Simulation summary

TlCdVF6 in Imma
functional: r2SCAN+U
splitting between the top valence band and the next same-spin band: 0.11 eV

Rb₂U₂TiSe₆ in C2/m, No. 12
functional: r2SCAN+rVV10
magnitude of the spin contribution to the uranium magnetic moment in the presence of SOC: 2.12 μB
magnitude of the spin contribution to the titanium magnetic moment in the presence of SOC: 1.08 μB
net spin moment with SOC: 5.78 μB per formula unit

SrMg2SnGe in I4mm
functional: DFT-r2SCAN
calculated electronic band gap: 0.00 eV

BaLaBiNiO6 in P1
functional: r2SCAN+U
magnetization M: 0.00 μB/atom

K3Ta2S11 in C2/c
functional: r2SCAN+rVV10
E_coh with spin-orbit coupling: 4.26 eV atom⁻¹

Na₃Tl₃VBr₈ in R3̄m, No. 166
functional: r2SCAN+U+rVV10
magnetic polarization J: 0.074 T

CsPbScCl6 in P312
functional: r2SCAN+rVV10
average volume per atom: 35.3 Å3/atom

Sr2In2Bi2P in C2/m
functional: r2SCAN+rVV10
imaginary part of the interband dielectric function at 0.5 eV: 35
imaginary part of the interband dielectric function at 0.75 eV: 16
imaginary part of the interband dielectric function at 1 eV: 14
imaginary part of the interband dielectric function at 1.25 eV: 16
imaginary part of the interband dielectric function at 1.5 eV: 14
imaginary part of the interband dielectric function at 2 eV: 11

Sc₃PN in Cmcm, No. 63
functional: DFT-r2SCAN
elastic constant C44: 91.2 GPa
elastic constant C55: 99.7 GPa
elastic constant C66: 101 GPa

Ac2AuO2 in I4/mmm
functional: DFT-r2SCAN
principal component of the electric field gradient at the actinium site: 6.91 ×10²¹ V/m²
EFG asymmetry parameter η at the Ac site: 0.00
principal component of the electric field gradient at the oxygen site: 0.62 ×10²¹ V/m²
EFG asymmetry parameter η at the O site: 0.00
O quadrupolar coupling constant CQ (absolute value): 0.381 MHz
frequency of the uppermost O NQR line: 0.114 MHz

Ti₇Cr₆ in C2/m, No. 12
functional: DFT-r2SCAN
average Bader volume of Ti: 13.4 Å³
average Bader volume of Cr: 17.5 Å³

Rb6SrBr8 in R-3
functional: r2SCAN+rVV10
E(VB) − E(VB−1): 0.00 eV